Calculated properties

crystal  symmetry  case  method  remark  result
amorphous In-Zn-O with In:Zn = 1:1  -  O atom (of a hydroxyl; neighbours Zn at 1.99 Å (which has 4 O), In at 2.20 Å (6 O), In at 2.27 Å (6 O); H at 1.023 Å; 1.02 Å from the defect) at interstitial H (charge -1; as a hydroxyl; nearest metals Zn at 2.0 Å, In at 2.4 Å, In at 2.7 Å, In at 2.7 Å and In at 3.0 Å)  HSE06 on r²SCAN geometries  such values missed their lab check; a learned potential made the glass; metals trap two of the electrons, and in HSE06 such forms are almost never as stable as charge +1; the sign means little, as η is near 1  oxygen-17 quadrupolar coupling C_Q 3.36 MHz; asymmetry parameter η of the electric field gradient tensor 0.86
MgO:Be (rock salt, 2 Be_Mg in 16 f.u.)  -  one quasi-random cell, (001) film clamped to the lattice of TiN, space group P1, pseudocubic axes a ≤ b  PBEsol on r²SCAN+rVV10 geometries  not checked against measurements  average oxygen Born charge along a -1.97 e; average Z*_bb(O) -1.97 e; average c-axis Born charge of oxygen -1.95 e
baddeleyite-type hafnium oxide  -  diffusion of interstitial Sn, path: the lowest for long-range travel within one plane, charge +4  DFT-PBEsol  a rival form or path lies close; not checked against measurements  lowest principal value of the elastic dipole difference, saddle point minus orientation-averaged ground state (positive = expansive) 2.9 eV; middle principal value of the elastic dipole difference between the transition state and the orientational average of the ground state, positive for expansion 9.1 eV; highest principal value of the activation elastic dipole tensor (saddle point minus orientation-averaged ground state, positive for expansion) 18.3 eV
ZrO2(-111) (monoclinic, clean surface)  -  ordered monolayer of the phosphonic acid C6H7O3P (R-PO(OH)2 → RPO3H* + H*, R = phenyl, H* on a surface anion), 1-molecule cell, 2.25 molecules/nm²  rev-vdW-DF2  not checked against measurements; protons moved, so the layer isn't quite the equation's product  reaction energy per molecule relative to the uncoated surface and gas-phase molecules (negative = favorable) -3.57 eV; reaction energy per unit area relative to the uncoated surface and gas-phase molecules (negative = favorable) -8.1 eV/nm²
wurtzite AlN with La on 16.7% of the cation sites  -  (0001) film at 0% biaxial strain, one quasi-random Al40La8N48 cell  DFT-PBEsol  the same calculation in r2SCAN+rVV10 missed its lab check  ε_∞ perpendicular to c 5.64; ion-clamped dielectric constant parallel to c 5.77
a-In–Ga–Zn–O with cation ratio In:Ga:Zn = 1:1:4  -  O atom (bonded to 1 Ga and 2 Zn; 2.46 Å from the defect) at interstitial H (charge -1; as H on metal; nearest metals Ga at 1.5 Å, Ga at 2.3 Å, Zn at 2.5 Å, Zn at 3.0 Å and Ga at 3.1 Å)  DFT (r2SCAN)  not checked against measurements; a learned potential made the glass; usually not the lowest form at this charge; without the cell's charged background, about 0.2 eV higher per unit of positive charge; with the core hole its sign may differ  initial-state oxygen 1s core-electron binding energy minus its mean value in the film without defects -0.34 eV; defect-induced initial-state shift in the O 1s binding energy of the same atom 0.00 eV
gas-phase dissociation SnMeBr3⁻ → SnBr3⁻ + CH3  -  -  ωB97M-V//ωB97X-D3(BJ)  not checked against measurements  reaction energy for dissociation at 0 K 0.72 eV
Co2Al9  P21/c  r2SCAN structure, axes a < b < c  r²SCAN + Boltzmann transport with a constant mean free path  this method missed its lab check; so anisotropic that a polycrystal's value can lie far from the mean  Hall carrier density at 295 K from the absolute value of the average Hall coefficient 2.47 ×10²² cm⁻³; Hall mobility at 295 K divided by the mean free path in nm 0.965 cm2/V·s
amorphous In-Zn-O with In:Zn = 2:1  -  O atom (bonded to 2 In and 2 Zn; 3.74 Å from the defect) at an O vacancy holding two H (charge 0; as two H on metals; the missing O was bonded to 2 In and 2 Zn; nearest metals In at 2.1 Å, Zn at 2.2 Å, Zn at 2.3 Å, In at 2.3 Å and Zn at 3.3 Å)  LAK on r²SCAN geometries  such values missed their lab check; a learned potential made the glass  oxygen-17 quadrupolar coupling C_Q 2.40 MHz
oxygen vacancy in amorphous In–Ga–Zn–O (In:Ga:Zn = 2:3:1)  -  mean for O sites in In2Zn2 coordination  DFT (r2SCAN)  a learned potential made the glass; not checked against measurements  energy relative to the average O site, charge +2 -0.23 eV
a-In–Ga–Zn–O with cation ratio In:Ga:Zn = 1:3:2  -  O atom (bonded to 2 Ga and 1 Zn; 3.08 Å from the defect) at an O vacancy holding one H (charge +1; as H on metal; the missing O was bonded to 2 In and 1 Ga; nearest metals Ga at 1.8 Å, In at 2.1 Å, In at 2.2 Å, Ga at 3.1 Å and Ga at 3.2 Å)  DFT (r2SCAN)  such values missed their lab check; a learned potential made the glass  oxygen-17 quadrupolar coupling C_Q 5.88 MHz; asymmetry parameter η of the electric field gradient tensor 0.78
MgO  Fm-3m  in tension along [100], other stresses relaxed  RPBE  -  true stress at 1% tensile strain 1.90 GPa; true stress at 2.5% tensile strain 4.32 GPa; true stress at 5% tensile strain 7.40 GPa; true stress at 7.5% tensile strain 9.53 GPa; true stress at 10% tensile strain 10.9 GPa
dissociation of adsorbed COH into adsorbed CO and H on Mo(111)  -  -  RPBE//rev-vdW-DF2  -  activation energy (E_a) relative to the adsorbed reactant state 0.41 eV
Ru(0001) surface with a 1/4 ML p(2×2) oxygen adlayer in hcp hollow sites  -  Cl atom (bonded to Mo, and to 2 Ru of the surface) of intact adsorbed MoCl5, coverage = 0.99/nm2  r²SCAN ΔSCF on r²SCAN+rVV10 geometries  its lab check passed, but had no case like this; at best metastable, as a reacted form is lower  Cl 2p3/2 binding energy (referenced to the Fermi level, calibrated to one measured line) 198.64 eV
an isolated pair of neutral He and Tl atoms  -  lowest electronic state found, relative to the separate atoms  scalar-relativistic ωB97M-V  not checked against measurements  pair potential V(r) at r = 0.35 Å 750.3 eV; pair potential V(r) at r = 0.4 Å 531.7 eV; pair potential V(r) at r = 0.45 Å 384.6 eV; pair potential V(r) at r = 0.5 Å 283.9 eV
Au (gold)  Fm-3m, cubic  hop of a host Au atom into an adjacent Au vacancy, 2.92 Å hop along (0, 0.5, 0.5) in fractional coordinates  r²SCAN + a wind-force scattering model  this method missed its lab check  electromigration wind-force coefficient K, Z*_wind × ρ, with j parallel to the jump vector (negative = force in the direction of electron flow) -75 micro-ohm cm
short-circuited thin-film capacitor of (001)-oriented P4mm BaTiO3 contacted by the RuO2 planes of two SrRuO3(001) electrodes  -  17 cation planes thick, ending in BaO, cubic perovskite SrRuO3 strained to fit the film, abrupt single-domain model, with Ca in place of all the outermost cations at its top interface  TASK on r²SCAN+rVV10 geometries  not checked against measurements; sensitive to spin; a band edge is near the Fermi level in r2SCAN+rVV10, so carriers may spill into the film; such voltages were far off in lab checks, mostly with the wrong sign  built-in potential at zero displacement field (top minus bottom electron barrier) 0.05 V
4H-SiC(000-1), otherwise H-terminated  -  reaction C2H4(g) → C2H4* (addition to dangling bonds; one C atom bonds to each site) at two neighbouring top atoms (bare C and bare C), slab model with a 0.98 nm² lateral cell  rev-vdW-DF2//r²SCAN+rVV10  not checked against measurements  energy of the product relative to the separated reactants -3.73 eV
Si(001)-(2×1):H surface, apart from the reacting sites  -  reaction AsH3(g) → AsH2* + H* (dissociative adsorption) at the two atoms of one dimer (bare Si and bare Si), slab model with a 2.36 nm² lateral cell  r²SCAN+rVV10  not checked against measurements  adsorption energy before reaction (negative if bound) -0.81 eV; energy of the product relative to the separated reactants -2.63 eV
the reaction Al(C2H5)2* + ScBr3* → Al(C2H5)2Br* + ScBr2* on Al/Sc-terminated Al3Sc(111)  -  -  RPBE//rev-vdW-DF2  -  energy barrier measured from the isolated adsorbed reactants 1.31 eV
InGaZnO4 in non-crystalline form  -  reaction Ga-O + H2 → Ga-H + H-O of one molecule with one Ga-O bond, at one 1.84 Å bond picked for a low product, with the attacked Ga bonded to 4 O, and the leaving O to 2 Ga and 1 Zn at angles of 89° and 96° to the bond, at the transition state  r²SCAN+rVV10  a learned potential made the glass; reducing the cations instead may be far more favourable; leaves out any barrier to the bond's final parting  QTAIM charge of the attacked Ga center 1.86 e; QTAIM charge of the leaving O atom -1.23 e; atoms-in-molecules (AIM) net charge of the molecule's attacking hydrogen -0.34 e; Bader charge of the transferred hydrogen 0.38 e
hydroxylated anatase TiO2(001), with 4.7 terminal OH per nm², after adsorbing 3.1 HF per nm²  -  1.28 nm² cell  r²SCAN+rVV10  -  initial-state mean Bader charge of the surface oxygen atoms that go on to bond 1 added H -1.17 e; mean Bader charge of surface O bonded to 1 added H, after modification -1.24 e
tetragonal (P42/nmc) HfO2 with La on 3.12% of the cation sites and F on 1.56% of the anion sites  -  stress-free, one quasi-random Hf31LaO63F cell  r²SCAN+rVV10  this method missed its lab check  total energy relative to the ferroelectric orthorhombic phase (Pca21) 71.9 meV per formula unit
P-doped 2H-MoS2 (P63/mmc, 6.25% of S sites substituted, 2.3×10²¹ cm⁻³)  -  layered bulk, neutral dopants in a periodic supercell, undoped r2SCAN+rVV10 lattice parameters, without SOC  LAK on r²SCAN+rVV10 geometries  not checked against measurements  free-hole density normalized to the dopant density (p/N_dop) 1
Si dangling bond back-bonded to two Si and one O near the SiO2/Si(001) interface  -  1.2 Å into the Si from interface 1, total charge +1, reaction: Si-H → bare Si + H in a nearby bond  r²SCAN + transition-state theory with a kT/h prefactor  one path at one site in one model; the same calculation in HSE06 missed its lab check  log10 of the ZPE-corrected reverse rate constant in s⁻¹ at 125 °C 8.0; log10 of the ZPE-corrected reverse rate constant in s⁻¹ at 400 °C 10.3
the gas-phase reaction SnF4 + H2O → SnF3(OH) + HF  -  -  ωB97M(2)//PBE0-D3(BJ)  not checked against measurements  heat of reaction at 298 K (ΔH, negative if exothermic) 15.5 kJ/mol
polar orthorhombic (Pca21) Hf0.5Zr0.5O2 with Sr on 6.25% of the cation sites and compensating vacancies on 3.12% of the O sites  -  zero external stress, single Hf15Zr15Sr2O62 SQS cell, concerted ferroelectric switching by O migration across the cation layers via Pbcm  DFT (LDA)  the same calculation in r2SCAN+rVV10 missed its lab check; real films switch at far lower fields  intrinsic coercive field from the maximum slope of the switching path, forward 17.8 MV/cm; intrinsic coercive field for backward switching, from the steepest slope of the energy path 17.9 MV/cm
gaseous PO(OH)2  -  name: dihydroxooxophosphorus  binary-encounter-Bethe (BEB) theory on Hartree-Fock orbitals with an ωB97M-V threshold  not checked against measurements  total electron impact ionisation cross-section at 10 eV 0.0320 Å²; total electron impact ionisation cross-section at 12 eV 0.156 Å²; total electron impact ionisation cross-section at 15 eV 0.478 Å²; total electron impact ionisation cross-section at 20 eV 1.58 Å²; total electron impact ionisation cross-section at 30 eV 3.84 Å²; total electron impact ionisation cross-section at 50 eV 6.11 Å²
product complex of the gas-phase reaction Mo(N(CH3)2)4 + SiH3NHSiH3 → Mo(N(SiH3)2)(N(CH3)2)3 + HN(CH3)2  -  singlet; second reactant: a molecular model of an imide bridge; surface modeled: silicon nitride  PW6B95-D3(BJ)//ωB97X-D3(BJ)  not checked against measurements  enthalpy at 298 K with respect to the infinitely separated reactants -36.9 kJ/mol
the gas-phase dissociative electron attachment e⁻ + TiF2(OH) → TiF2⁻ + OH  -  -  PBE0-D3(BJ)//ωB97X-D3(BJ)  not checked against measurements  thermochemical threshold at 0 K 4.21 eV
Zr2Si (dizirconium silicide)  I4/mcm, tetragonal  Si_Zr–V_Zr defect complex  PBEsol + transition-state theory with r²SCAN vibrations  the same calculation in r2SCAN missed its lab check on diffusion in compounds; its lowest form is Si vacancy plus 2 × Si on Zr's site; a lower path may exist  base-10 logarithm of the point-defect diffusivity (cm²/s) at 300 °C for migration within the basal plane -21.1
amorphous In-Ga-Zn oxide (In:Ga:Zn = 5:1:3)  -  In atom (neighbours O at 2.07, 2.17, 2.17, 2.17 and 2.29 Å; nearest metal Zn at 3.19 Å; 4.63 Å from the defect) at an O vacancy (charge +1; the missing O was bonded to 4 In; nearest metals In at 2.0 Å, In at 2.4 Å, In at 2.6 Å, In at 2.6 Å and Zn at 3.3 Å)  HSE06 on r²SCAN geometries  a learned potential made the glass; it may ionize in a larger cell  N_s↑ − N_s↓ in the atom's PAW sphere 0.005 electrons; on-site p spin magnetisation within the PAW radius 0.003 electrons; d contribution to the atomic spin moment inside the PAW sphere 0.001 electrons